Within PBEsol, Cu2ZnSnSe4 (I-42m) is found to have a m.p. of 781.6 K. As measured, Cu2ZnSnSe4 (I-4) has a melting point of 796 °C, or 1069 K (incongruent, peritectic formation).
Within r2SCAN, chalcopyrite cadmium tin phosphide is found to have a m.p. of 965.7 K. As measured, CdSnP2 (I-42d) has a melting point of 570 °C (incongruent).
Within r2SCAN, wurtzite mercury sulfide (P63mc) is found to have a m.p. of 801.8 K. As measured, HgS (phase not stated) has a melting point of 820 °C (congruent).
Within r2SCAN, rock-salt SrSe (Fm-3m) is found to have a m.p. of 2536 K. In the lab, it shows a melting point of 1873 K (phase diagram).